At the DFT (r2SCAN) level, CaP₃ [P-1, triclinic] shows a mass density of 2.72 g/cm³, a decomposition energy (negative if stable) of -25 meV atom⁻¹, a cohesive energy per atom of 3.81 eV/atom and an electronic DOS g(EF) of 0.00 per eV per atom. According to DFT (r2SCAN), Zr6FeSb2 [P-62m] has a mass density of 7.26 g/cm³, a decomposition energy (negative if stable) of -4 meV atom⁻¹, a cohesive energy per atom of 5.42 eV/atom and an electronic DOS g(EF) of 0.64 per eV per atom. At the r2SCAN+rVV10 level, SbIO₆ [Pn-3, cubic] shows a mass density of 5.92 g/cm³, a decomposition energy (negative if stable) of 75 meV atom⁻¹ and a cohesive energy per atom of 3.38 eV/atom. At the DFT (r2SCAN) level, PdCdSb [F-43m, cubic] shows a mass density of 8.61 g/cm³, a decomposition energy (negative if stable) of -31 meV atom⁻¹, a cohesive energy per atom of 2.95 eV/atom and an electronic DOS g(EF) of 0.34 per eV per atom. At the DFT (r2SCAN) level, RbVMoO6 [Cc] shows a mass density of 4.20 g/cm³. At the DFT-PBEsol level, PdIn [Pm-3m] shows a mass density of 10.73 g/cm³ and an electronic DOS g(EF) of 0.34 per eV per atom. At the DFT (r2SCAN) level, AuPbBi [I4mm, tetragonal] shows a mass density of 12.75 g/cm³, a decomposition energy (negative if stable) of 105 meV atom⁻¹, a cohesive energy per atom of 2.81 eV/atom and an electronic DOS g(EF) of 0.38 per eV per atom. At the DFT-PBEsol level, NaCaP [Pmc2₁, orthorhombic] shows a mass density of 2.26 g/cm³. According to r2SCAN+rVV10, ZrGeP₄ [I4/mcm, tetragonal] has a mass density of 4.19 g/cm³, a decomposition energy (negative if stable) of 263 meV atom⁻¹, a cohesive energy per atom of 4.34 eV/atom and an electronic DOS g(EF) of 0.16 per eV per atom. At the DFT (r2SCAN) level, orthorhombic Lu₂W₃O₁₂ shows a mass density of 5.29 g/cm³, a decomposition energy (negative if stable) of -5 meV atom⁻¹ and a cohesive energy per atom of 6.75 eV/atom. According to DFT (r2SCAN), Mg₂Mn₃Se₃S₂ [I4/mmm, tetragonal] has a mass density of 4.48 g/cm³, a decomposition energy (negative if stable) of 41 meV atom⁻¹ and a cohesive energy per atom of 3.85 eV/atom. According to r2SCAN+rVV10, RhAsS [Pca2₁, orthorhombic] has a mass density of 7.18 g/cm³, a decomposition energy (negative if stable) of -183 meV atom⁻¹ and a cohesive energy per atom of 4.75 eV/atom. When RhAsS (pyrite-type derivative) is measured, the density is 7.22 g/cm³ (298 K, X-ray density). According to r2SCAN+rVV10, TlAlSe₂ [I4/mcm, tetragonal] has a mass density of 6.25 g/cm³, a decomposition energy (negative if stable) of -71 meV atom⁻¹ and a cohesive energy per atom of 3.75 eV/atom. At the r2SCAN+rVV10 level, Rb₂AuSb [Cmcm, orthorhombic] shows a mass density of 5.56 g/cm³, a decomposition energy (negative if stable) of -36 meV atom⁻¹ and a cohesive energy per atom of 2.64 eV/atom. At the r2SCAN+rVV10 level, Tl₂BiIBr₄ [Pnma, orthorhombic] shows a mass density of 6.72 g/cm³, a decomposition energy (negative if stable) of 2 meV atom⁻¹ and a cohesive energy per atom of 2.69 eV/atom. At the r2SCAN+rVV10 level, Li₂PtH₄ [I4/mmm, tetragonal] shows a mass density of 5.37 g/cm³, a decomposition energy (negative if stable) of 7 meV atom⁻¹ and a cohesive energy per atom of 3.13 eV/atom.